Computed values

According to r2SCAN meta-GGA, tetragonal AgNiTe (space group P4/nmm) has an imaginary part of the dielectric constant due to interband transitions at 3 eV of 13 and an imaginary part of the dielectric constant due to interband transitions at 5 eV of 12.